freestanding (101)-oriented HfO2 thin film 8 cation layers thick, cut from the ferroelectric orthorhombic Pca2_1 phase, c as the polar axis, uptake of 1 H2O per surface plus transfer of 1 H⁺ from the positive to the negative surface, cell area 36 Å² | PBEsol on r2SCAN+rVV10 geometries (remark: not checked against measurements; sensitive to the arrangement of H) | vacuum level at the polarization's positive face minus that at its negative face: -0.22 eV
a free-standing (100) film of 8 cation layers cut from polar orthorhombic (Pca21) Hf0.5Zr0.5O2, polar axis c, Hf and Zr in alternate planes, with 2 H2O taken up on each face per 26 Å² cell | r2SCAN on r2SCAN+rVV10 geometries (remark: not checked against measurements; sensitive to the arrangement of H) | vacuum level at the polarization's positive face minus that at its negative face: -0.43 eV
freestanding (111)-oriented ZrO2 thin film 5 cation layers thick, cut from the ferroelectric orthorhombic Pca2_1 phase, c as the polar axis, uptake of 1 H2O per surface plus transfer of 1 H⁺ from the positive to the negative surface, cell area 46 Å² | LDA on r2SCAN+rVV10 geometries (remark: not checked against measurements; sensitive to the arrangement of H) | vacuum level at the polarization's positive face minus that at its negative face: 0.06 eV